Calculations on neutral interstitial silver in Mg2Au9Ag (P4/mmm, #123) (48-atom simulation cell, with respect to the elemental phases) with SevenNet-l3i5 (machine-learned potential) yield a defect formation energy of 2.70 eV.

With r²SCAN+D3(BJ), we obtain for a neutral tin vacancy defect in Rb2CdSn (Cmcm, #63) (32-atom simulation cell, with respect to the elemental phases) (remark: doubtful: it includes the strain energy of another functional's geometry) a defect formation energy of 2.01 eV.

With SevenNet-l3i5 (machine-learned potential), we obtain for a neutral Ni vacancy in Fe2Pd9Ni (P4/mmm) (48-atom cell, from the pure elements) a defect formation energy of 0.65 eV.

With rVV10, we obtain for a neutral sulfur vacancy defect (site 2 of 4) in Hf3VS8 (P2/m, #10) (24-atom simulation cell, with respect to the elemental phases) a defect formation energy of 3.88 eV.

With GGA-PBEsol, we obtain for a neutral titanium vacancy defect (site 2 of 2) in Ti3Ni4As4 (I-42m, #121) (33-atom simulation cell, with respect to the elemental phases) a defect formation energy of 3.62 eV.

With MS1, we obtain for a neutral Rb interstitial in Rb2MnI6 (Fm-3m) (36-atom cell, from the pure elements) (remark: doubtful: it includes the strain energy of another functional's geometry) a defect formation energy of -1.84 eV.

With r²SCAN, we obtain for a neutral In-on-Ag antisite (site 2 of 3) in AuAg5In2 (Pbam) (32-atom cell, from the pure elements) a defect formation energy of 0.29 eV.

With r²SCAN, we obtain for a neutral vanadium vacancy defect (site 2 of 3) in Ti5V3C4 (Cm, #8) (36-atom simulation cell, with respect to the elemental phases) a defect formation energy of 4.46 eV.

With r²SCAN+SOC, we obtain for a neutral tin vacancy defect (site 2 of 2) in GeSiCSn (Pm, #6) (32-atom simulation cell, with respect to the elemental phases) (remark: doubtful: it includes the strain energy of another functional's geometry) a defect formation energy of 0.52 eV.

Calculations on a neutral zinc vacancy defect in BeZnS2 (Pna21, #33) (32-atom simulation cell, with respect to the elemental phases) with r²SCAN yield a defect formation energy of 4.73 eV.

Calculations on a neutral Al-on-Co antisite in Ti2Mn2Co2GaAl (P-4m2) (32-atom cell, from the pure elements) with GGA-PBEsol yield a defect formation energy of 0.92 eV.

With DFT-LDA, we obtain for a neutral Ti-on-Mo antisite (4-fold site) in Ti5Mo5Ge3Si3 (Cm) (32-atom cell, from the pure elements) (remark: doubtful: it includes the strain energy of another functional's geometry) a defect formation energy of -1.02 eV.

Calculations on neutral interstitial oxygen in SrCu2B2O6 (I4/mcm, #140) (44-atom simulation cell, with respect to the elemental phases) with SevenNet-0+D3(BJ) (machine-learned potential) (remark: not the ground state) yield a defect formation energy of 0.35 eV.

With rev-vdW-DF2, we obtain for a neutral platinum vacancy defect in PtSSe (P-3m1, #164) (24-atom simulation cell, with respect to the elemental phases) a defect formation energy of 2.94 eV.

Calculations on a neutral vanadium antisite on the aluminum site in V3AlC2 (P63/mmc, #194) (48-atom simulation cell, with respect to the elemental phases) with r²SCAN yield a defect formation energy of 1.14 eV.

Calculations on a neutral zirconium vacancy defect in YZrAs (I4/mmm, #139) (30-atom simulation cell, with respect to the elemental phases) with PET-MAD-S 1.6 (machine-learned potential) yield a defect formation energy of 0.91 eV.

Calculations on a neutral palladium vacancy defect (site 4 of 4) in V2Pd9Bi (P4/mmm, #123) (24-atom simulation cell, with respect to the elemental phases) with SevenNet-0 (machine-learned potential) yield a defect formation energy of 1.04 eV.

With PET-OMat-S (machine-learned potential), we obtain for a neutral Ga-on-As antisite (next to 4 Ga) in Ga2BAs3 (I-4m2) (54-atom cell, from the pure elements) a defect formation energy of 1.65 eV.

Calculations on a neutral copper interstitial in CsCaMnCl6 (C2, #5) (27-atom simulation cell, with respect to the elemental phases) with MACE-MPA-0 (machine-learned potential) yield a defect formation energy of -0.54 eV.

Calculations on a neutral fluorine interstitial in Hf2ZrTiSe8 (P3m1, #156) (36-atom simulation cell, with respect to the elemental phases) with r²SCAN (remark: doubtful: it includes the strain energy of another functional's geometry) yield a defect formation energy of -1.49 eV.

Calculations on a neutral sulfur antisite on the tellurium site (site 4 of 4) in WMoS2Te2 (Pm, #6) (24-atom simulation cell, with respect to the elemental phases) with MACE-MPA-0 (machine-learned potential) (remark: doubtful: it includes the strain energy of another functional's geometry) yield a defect formation energy of -1.17 eV.

With BEEF-vdW, we obtain for a neutral nitrogen vacancy defect (site 2 of 3) in Ga2NP (Cm, #8) (24-atom simulation cell, with respect to the elemental phases) (remark: doubtful: it includes the strain energy of another functional's geometry) a defect formation energy of 1.88 eV.

Calculations on a neutral carbon vacancy defect in Si3CGe2 (Imm2, #44) (30-atom simulation cell, with respect to the elemental phases) with GGA-PBEsol yield a defect formation energy of 0.49 eV.

Calculations on a neutral Pd vacancy (site 1 of 2) in TiFePd4 (Cmmm) (36-atom cell, from the pure elements) with GGA-PBEsol yield a defect formation energy of 2.06 eV.

With SevenNet-0 (machine-learned potential), we obtain for a neutral lead antisite on the tin site in Pb3Sn2SSe4 (I4/mmm, #139) (30-atom simulation cell, with respect to the elemental phases) a defect formation energy of -0.28 eV.

Calculations on a neutral sulfur antisite on the tellurium site in MgCdSTe (Pmm2, #25) (32-atom simulation cell, with respect to the elemental phases) with DFT-LDA yield a defect formation energy of -0.94 eV.

Calculations on a neutral cobalt vacancy defect in SrCoGe2 (R-3m, #166) (32-atom simulation cell, with respect to the elemental phases) with PET-OMat-S (machine-learned potential) yield a defect formation energy of 0.77 eV.

Calculations on a neutral cesium vacancy defect in CsNa2Bi (Pmmn, #59) (32-atom simulation cell, with respect to the elemental phases) with GGA-PBEsol yield a defect formation energy of 1.77 eV.

Calculations on a neutral phosphorus vacancy defect in Y2Ir5P2 (P4/mmm, #123) (36-atom simulation cell, with respect to the elemental phases) with DFT-LDA (remark: doubtful: it includes the strain energy of another functional's geometry) yield a defect formation energy of 4.24 eV.

Calculations on neutral interstitial copper in BaCuZn2 (R-3m, #166) (32-atom simulation cell, with respect to the elemental phases) with GGA-PBEsol yield a defect formation energy of 0.40 eV.

Calculations on a neutral oxygen vacancy defect (next to 1 Al) in CdAl2SnO6 (P-3m1, #164) (30-atom simulation cell, with respect to the elemental phases) with rev-vdW-DF2 yield a defect formation energy of 2.23 eV.

With BEEF-vdW, we obtain for a neutral Sc-on-Ag antisite (14-fold site) in Sc5Ag4Al (P4/mmm) (40-atom cell, from the pure elements) (remark: doubtful: it includes the strain energy of another functional's geometry) a defect formation energy of 1.19 eV.